First-principles data

HSE12 predicts that rhombohedral LaRu2FeO6 (space group R3, rhombohedral) (remark: doubtful) has a largest single-site spin moment (m_max) of 4.176 μ_B.
PET-OMat-S (machine-learned potential) gives monoclinic Nb3V3Fe2 (space group C2/m, monoclinic) (remark: without LO-TO splitting) a maximum zone-center phonon frequency (no LO-TO splitting) of 307 cm^-1.
r²SCAN+D3(BJ) gives CSe2 (space group P42/mnm) a cell volume per atom of 30.7 Å³ per atom.
HSE06+D3 gives monoclinic C6H8As2 (space group P21/c, monoclinic) a conduction-band effective mass of 0.50 m_0.
DFT (r2SCAN) predicts that tetragonal GeSc2Te4 (space group I-4, tetragonal) (keeping the GeIn2Te4 lattice) has a computed minimum direct energy gap of 1.096 eV.
SevenNet-0 (machine-learned potential) gives hexagonal Ru2Si (space group P63/mmc, hexagonal) a cell volume per atom of 13.4 Å³ per atom.
HSE06+D3 predicts that monoclinic C18H8N4O2 (space group C2/m, monoclinic) (at 0.5 GPa) (remark: doubtful) has an orientationally averaged effective hole mass (harmonic average) of 1.774 m_0.
v2-sregTM gives orthorhombic CBr2Se4 (space group Pna21, orthorhombic) a conduction-band effective mass of 0.54 m_0.